Crystal & Case & Theory & Closest N-Ru approach [Å] & Nitrogen solute charge by Bader partitioning [e] & Δδ$_{n}$ (normal expansion, relative to clean GB) [Å] \\
\hline
N at the Σ7 (21$\bar{3}$0)[0001] symmetric tilt grain boundary in hcp Ru & interstitial impurity, 3.28 impurity atoms per nm² & r²SCAN & 1.91 & -1.07 & 0.10 \\